Simulation summary

Formula; Space group; Theory; Electron-phonon coupling λ in r2SCAN
tetragonal Zr2GeAs3; P-4m2, no. 115; linear response in r²SCAN; 0.50
orthorhombic Mg3Pt5; Cmmm, no. 65; linear response in r²SCAN; 0.28